Simulation summary

| Formula | System | Method | Remark | Result |
|---|---|---|---|---|
| an isolated pair of neutral As and Ba atoms | lowest electronic state found, relative to the separate atoms | scalar-relativistic MP2 | not checked against measurements | interaction energy (0.7 Å apart) 889.2 eV; interaction energy (0.8 Å apart) 538.1 eV; interaction energy (0.9 Å apart) 336.3 eV; interaction energy (1 Å apart) 219.5 eV; interaction energy (1.1 Å apart) 147.8 eV; interaction energy (1.2 Å apart) 101.0 eV |
| free pair of neutral helium and technetium atoms | lowest-lying state found, measured from the free-atom dissociation limit | scalar-relativistic LDA | not checked against measurements | interaction energy (1.3 Å apart) 3.182 eV; interaction energy (1.4 Å apart) 1.904 eV; interaction energy (1.5 Å apart) 1.230 eV; interaction energy (1.6 Å apart) 0.921 eV; interaction energy (1.8 Å apart) 0.572 eV; interaction energy (2 Å apart) 0.312 eV |
| an isolated pair of neutral Fe and La atoms | lowest electronic state found, relative to the separate atoms | scalar-relativistic LDA | not checked against measurements | interaction energy (0.7 Å apart) 652.1 eV; interaction energy (0.8 Å apart) 381.7 eV; interaction energy (0.9 Å apart) 220.7 eV; interaction energy (1 Å apart) 127.0 eV; interaction energy (1.1 Å apart) 72.66 eV; interaction energy (1.2 Å apart) 40.57 eV |
| free pair of neutral platinum and bismuth atoms | lowest-lying state found, measured from the free-atom dissociation limit | scalar-relativistic ωB97M-V | not checked against measurements; lacks spin-orbit coupling, which matters here | interaction energy (2 Å apart) 0.950 eV; interaction energy (2.2 Å apart) -1.790 eV; interaction energy (2.4 Å apart) -2.392 eV |
| free pair of neutral vanadium and palladium atoms | lowest-lying state found, measured from the free-atom dissociation limit | scalar-relativistic Hartree-Fock | not checked against measurements | interaction energy (2 Å apart) 1.002 eV |
| free pair of neutral palladium and osmium atoms | lowest-lying state found, measured from the free-atom dissociation limit | scalar-relativistic ωB97M-V | not checked against measurements | interaction energy (0.4 Å apart) 7846.7 eV; interaction energy (0.45 Å apart) 5426.9 eV; interaction energy (0.5 Å apart) 3847.4 eV; interaction energy (0.6 Å apart) 2086.3 eV; interaction energy (0.7 Å apart) 1195.0 eV; interaction energy (0.8 Å apart) 694.9 eV |
| free pair of neutral neon and krypton atoms | lowest-lying state found, measured from the free-atom dissociation limit | scalar-relativistic r2SCAN | this method missed its lab check on noble gases' repulsion below 80 eV | interaction energy (1 Å apart) 64.75 eV; interaction energy (1.1 Å apart) 44.44 eV; interaction energy (1.2 Å apart) 31.81 eV; interaction energy (1.3 Å apart) 23.32 eV; interaction energy (1.4 Å apart) 17.14 eV; interaction energy (1.5 Å apart) 12.49 eV |
| free pair of neutral potassium and yttrium atoms | lowest-lying state found, measured from the free-atom dissociation limit | scalar-relativistic Hartree-Fock | not checked against measurements | interaction energy (0.6 Å apart) 793.0 eV; interaction energy (0.7 Å apart) 501.6 eV; interaction energy (0.8 Å apart) 327.4 eV; interaction energy (0.9 Å apart) 215.9 eV; interaction energy (1 Å apart) 145.1 eV; interaction energy (1.1 Å apart) 100.4 eV |
| free pair of neutral boron and manganese atoms | lowest-lying state found, measured from the free-atom dissociation limit | scalar-relativistic PBE0 | not checked against measurements | interaction energy (0.35 Å apart) 749.8 eV; interaction energy (0.4 Å apart) 536.2 eV; interaction energy (0.45 Å apart) 395.1 eV; interaction energy (0.5 Å apart) 295.2 eV; interaction energy (0.6 Å apart) 164.2 eV; interaction energy (0.7 Å apart) 90.95 eV |
| free pair of neutral iron and hafnium atoms | lowest-lying state found, measured from the free-atom dissociation limit | scalar-relativistic LDA | not checked against measurements; lacks spin-orbit coupling, which matters here | interaction energy (1 Å apart) 113.6 eV; interaction energy (1.1 Å apart) 63.62 eV; interaction energy (1.2 Å apart) 33.89 eV; interaction energy (1.3 Å apart) 16.12 eV; interaction energy (1.4 Å apart) 5.696 eV; interaction energy (1.5 Å apart) -0.204 eV |
| free pair of neutral carbon and palladium atoms | lowest-lying state found, measured from the free-atom dissociation limit | scalar-relativistic ωB97M-V | not checked against measurements | interaction energy (0.45 Å apart) 771.4 eV; interaction energy (0.5 Å apart) 575.8 eV; interaction energy (0.6 Å apart) 326.8 eV; interaction energy (0.7 Å apart) 180.2 eV; interaction energy (0.8 Å apart) 99.02 eV; interaction energy (0.9 Å apart) 54.45 eV |
| free pair of neutral lithium and bismuth atoms | lowest-lying state found, measured from the free-atom dissociation limit | scalar-relativistic r2SCAN | not checked against measurements | interaction energy (0.4 Å apart) 813.4 eV; interaction energy (0.45 Å apart) 591.9 eV; interaction energy (0.5 Å apart) 442.2 eV; interaction energy (0.6 Å apart) 262.8 eV |